DFT results

Compound  Space group  Case  Method  Result
WTe₂  R3̄m  compare: structure  PBEsol against the same structure  relative energy ΔE_PBEsol referenced to the lower-energy structure reported for the trial 25 meV per atom
Cd₆Y₂O₉  P3̄1m  -  r2SCAN meta-GGA  V/N 13.9 Å^3/atom